- freestanding (111)-oriented film of cubic HfO2 (P-43m, 5 cation layers thick), O → 2 F substitution, 2 per 44 Å² on each side: r²SCAN+rVV10 (remark: not checked against measurements; the film left that phase as it relaxed, and what it became depends on the search) average cation–F bond length for surface F coordinated to 1 cation 1.89 angstrom, avg. Bader charge of surface F (1-fold cation-coordinated) -0.67 e, average metal–fluorine bond distance for surface F bonded to 2 cations 2.13 angstrom, average Bader charge of 2-fold coordinated surface F -0.75 e, average metal–oxygen bond distance for surface O bonded to 3 cations 2.09 angstrom, average Bader charge of 3-fold coordinated surface O -1.30 e
- slab model of the orthorhombic Pca21 Hf0.5Zr0.5O2 (101) surface (free-standing, 8 cation layers), c-axis polarization, Hf and Zr occupying alternate planes, 1×2 lateral cell, adsorbed F⁻ on the positive face and F on O sites on the negative face, each at a coverage of 1 per 74 Å²: r²SCAN+rVV10 (remark: not checked against measurements) mean bond length of F bound to 1 cation (at the polarization's positive face) 1.92 Å, mean Bader charge of F bound to 1 cation (at the polarization's positive face) -0.71 e, average bond length of 2-fold coordinated O at the positive polar surface 1.99 angstrom, average q_Bader of O bound to 2 cations (P+ face) -1.23 e, average bond length of 3-fold coordinated O at the positive polar surface 2.12 angstrom, average q_Bader of O bound to 3 cations (P+ face) -1.31 e
- a free-standing (011) film of 6 cation layers cut from polar orthorhombic (Pca21) ZrO2, polar axis c, with 1 × (F⁻ added on the positive face and O replaced by F on the negative face) per 38 Å² cell: r²SCAN+rVV10 (remark: not checked against measurements) mean bond length of F bound to 1 cation (at the polarization's positive face) 1.91 Å, mean Bader charge of F bound to 1 cation (at the polarization's positive face) -0.70 e, average bond length of 2-fold coordinated O at the positive polar surface 1.99 angstrom, average q_Bader of O bound to 2 cations (P+ face) -1.25 e, average bond length of 3-fold coordinated O at the positive polar surface 2.11 angstrom, average q_Bader of O bound to 3 cations (P+ face) -1.30 e